First-principles data

the gas-phase reaction Cu(hfac)2(NH2Me) → Cu(hfac)2 + MeNH2, hfac: hexafluoroacetylacetonato | a collision-limit estimate on PBE0-D3(BJ) (remark: not checked against measurements) | log10 of an upper bound on the high-pressure rate constant in s⁻¹ (200 °C): 9.7 | log10 of an upper bound on the high-pressure rate constant in s⁻¹ (300 °C): 11.1 | log10 of an upper bound on the high-pressure rate constant in s⁻¹ (400 °C): 12.1
a Si dangling bond (backed by three N) near the interface of Si3N4 on the polar faces of Al0.25Ga0.75N, 1.0 Å into the amorphous Si3N4 from interface 2, the N face, (000-1), of Al0.25Ga0.75N against Si3N4, total charge 0, reaction: Si• + HF → Si-F + H | r2SCAN+rVV10 (remark: one path at one site in one model; the released atom ends up bonded, not free; the start was held apart, and is no minimum; a doubtful saddle; no saddle lies above both ends; not checked against measurements) | forward barrier: 0.00 eV
an O vacancy near the interface of monoclinic ZrO2(001) on amorphous SiO2, 1.5 Å into the monoclinic ZrO2 from interface 1, at a site bonded to 3 Zr | r2SCAN (remark: one site in one model; the same calculation in HSE06 missed its lab check) | effective correlation energy U (charge 0): 0.87 eV | effective correlation energy U (charge -1): 0.51 eV
product complex of the gas-phase reaction Al(CH3CH(CH3)O)(CH3)2 + SiF(OSiH3)3 → Al(CH3)2F + Si(OSiH3)3(OCH(CH3)2), singlet; second reactant: a molecular model of a fluoride; surface modeled: silica | ωB97M-V//ωB97X-D3(BJ) (remark: not checked against measurements) | enthalpy at 298 K relative to the separated reactants: -133.9 kJ/mol